Calculated properties

Stillinger-Weber (force field) gives HgTe [F-43m] a bulk modulus of 42 GPa. In the lab, HgTe (F-43m) shows a bulk modulus of 44 GPa (zincblende).
r²SCAN predicts that the (001) surface plane of TiGeSi [C2/c] (8.6 Å film) has a density of states within about 0.2 eV of the Fermi level of 0.605 states/eV per atom.
PBE predicts that the (001) surface plane of ZrSnO4 [I41/amd] (3.4 Å film) has an electron affinity of 5.51 eV.
PBEsol gives the (100) surface plane of rutile MnO2 (4.5 Å film) (remark: not the ground state) an electron affinity of 6.63 eV. Experiment gives MnO2 (β, P42/mnm) an electron affinity of 5.29 eV (pyrolytic, high vacuum after heat treatment).
LDA predicts that a (0001)-oriented slab of CoCu2 (about 13 Å thick ({111} on the underlying cubic axes), with Ag for the outermost Cu) has a density of states within about 0.2 eV of the Fermi level of 0.907 states/eV per atom, a spin polarisation near the Fermi level of -63.63 % and a largest spin moment on one atom of 1.615 μB.
LDA predicts that the (10-10) surface plane of Ta2Nb2BC [P-3m1] (5.4 Å film) has a surface energy of 2.80 J/m2.
PBE gives Li substituting for Ag (site 2 of 3) in AuAg5 [P-3m1] (1 in 20) (remark: doubtful) a density of states within about 0.4 eV of the Fermi level of 0.255 states/eV per atom.
PBE predicts that the neutral O_i defect in rhombohedral Sb (32-atom cell, from the pure elements) (remark: doubtful) has a formation energy of -0.89 eV.